At the r2SCAN meta-GGA level, CaBe3O4 in Ama2 shows a volume of 9.6 Å³/atom.